The etch step (*Ge)2SiF2 → the surface without it + SiF2(g) (SiF2 leaving; once the site has reacted with 1 F2; Ge in place of three of the site's Si neighbours) on (2×1) Si(100) with F on every dimer atom, one each (1.18 nm² cell) was studied in RPBE//r2SCAN+rVV10 (remark: r2SCAN+rVV10 missed its lab check on barriers; a lower path may exist; no saddle was found), where its E$_{act}$ equals 1.50 eV and its effective barrier including desorption, defined as the largest rise from any state to a later state equals 1.63 eV.
Within RPBE//r2SCAN+rVV10, the reaction SiH2Cl2(g) + H* → SiHCl2* + H2(g) (exchange with a surface group; the two bonds swap partners) at a surface Ge atom on Ge(110):H (1.36 nm² cell) (remark: not checked against measurements) is found to have an activation energy from the adsorbed state of 2.35 eV, an E$_{TS}$ relative to separated reactants of 2.48 eV, a reverse barrier height with respect to the products in their adsorbed state of 2.30 eV and an energetic span of the reaction path, desorption included (largest rise from any state to a later one) of 2.48 eV.